Calculated properties

[r2SCAN] thiospinel nickel cobalt sulfide: DOS within ~0.4 eV of E_F = 0.488 states/eV per atom
[PBE0@PBE] BiY3O4Se2 (Amm2), -0.5% (010) biaxial strain: theoretical band gap = 3.34 eV